Compound, Space group, Method, Remark, Result
Hf3CP2, Immm, HSE06, without LO-TO splitting, highest Γ-point phonon frequency 531 cm^-1
LaNiBN, P4/nmm, PBEsol+DMFT, -, maximum long-time d-shell magnetic moment in the paramagnetic phase 0.065 μB; largest equal-time local magnetic moment of any d shell 1.032 μB; quasiparticle mass enhancement 1.116